Calculated properties

* tungstenite (WS₂) (P6₃/mmc, hexagonal), C–N defect pair (C_S–N_S), 2H phase, at the experimental lattice parameters, q = -1: r2SCAN (remark: such values missed their lab check, which had only other elements) initial-state W 4f binding-energy shift from the perfect crystal (mean over 3 atoms 1.9 Å from the defect's centre) -0.63 eV, initial-state S 2p binding-energy shift from the perfect crystal (mean over 11 atoms 3.5 Å from the defect's centre) -0.50 eV
* 2H-WSe₂, N–vacancy defect pair (N_Se–V_Se), 2H phase, at the experimental lattice parameters, q = +1: r2SCAN (remark: such values missed their lab check, which had only other elements) initial-state W 4f binding-energy shift from the perfect crystal (mean over 3 atoms 1.9 Å from the defect's centre) 0.73 eV, initial-state Se 3d binding-energy shift from the perfect crystal (mean over 6 atoms 3.6 Å from the defect's centre) 0.52 eV, initial-state Se 3d binding-energy shift from the perfect crystal (mean over 6 atoms 3.7 Å from the defect's centre) 0.44 eV